alpha-quartz GeO2 [P3121], Al on Ge's site, charge 0, spin 1/2, about C1 symmetry, nucleus: Ge with 4 O at 1.72 to 1.82 Å, 1.82 Å from the atom with the most spin by DD-PBE0 on HSE06 geometries (remark: HSE06, which gave the structure, may spread the hole too far) → ⁷³Ge quadrupolar coupling constant -42.3 MHz, Voronoi spin population of the atom -0.009 electrons